Computed values

1. Rh(acac)(CO)2* = Rh(acac)(CO)* + CO* on O-covered Rh(211), 7.9 O per nm², 1.78 nm² cell, acac: acetylacetonate: rev-vdW-DF2 stretched Rh-C bond length in the TS geometry (bond breaking) 2.88 Å, modulus of the imaginary harmonic frequency of the transition structure on a rigid slab 60 cm-1, net Bader charge on the adsorbate in the activated complex -0.07 e, zero-point vibrational energy correction to the forward reaction barrier -0.09 eV